DFT results

We ran DFT (r2SCAN) on Ir5Rh3 in P4/mmm and found that its formation energy is -0.02 eV/atom.
When LiHg22Cd8CmS32 in P-42m is calculated with r2SCAN+rVV10 (remark: the magnetic order is undecided), the largest atomic moment is 6.65 μB, the magnetisation is 0.05 T and the lead of parallel spins over the best other order is 0.0 meV per magnetic atom.
When Be3W(0001) in P-3m1 is calculated with DFT (r2SCAN), the work function is 5.00 eV.
We ran hybrid DFT (HSE06) on AlNO6Si2Sr2 in P-421m and found that its computed least direct gap is 5.61 eV.
We ran r2SCAN+rVV10 on CdN6Sn3Zn2(105) in I-4 (remark: may be polar) and found that its surface energy is 1.94 J/m2.
We ran DFT (r2SCAN) on AsCsO2Te2Ti4 in P4/mmm and found that its density is 5.48 g/cm³, its energy above competing phases is 46 meV/atom, its cohesive energy is 4.99 eV/atom and its states at Fermi level is 0.47 per eV per atom.
When the (0001) surface of BiGe16Te15 in R-3m is calculated with r2SCAN+rVV10, the work function is 4.54 eV.
When Ag3Sn (ε, Pmmn) is measured, the formation enthalpy is -16.7 kJ/mol (298 K, nominal composition Ag0.744Sn0.256, tin solution calorimetry). When Ag3Sn in Amm2 is calculated with DFT (r2SCAN), the formation energy is 0.04 eV/atom.
When KHf2Ti3C4O2 in P-3m1 is calculated with DFT (r2SCAN), the formation energy is -1.60 eV/atom.
When Ra5Sb4Te3 in P-3m1 is calculated with r2SCAN+rVV10, the bulk modulus is 33 GPa.
When Ge3Hf3Pd in C2/m is calculated with DFT (r2SCAN), the density is 11.51 g/cm³, the energy above competing phases is 60 meV/atom, the cohesive energy is 5.68 eV/atom and the states at Fermi level is 0.36 per eV per atom.
We ran DFT (r2SCAN) on Ca6Hf13N19 in R-3 and found that its magnetic moment is 0.00 μB/atom.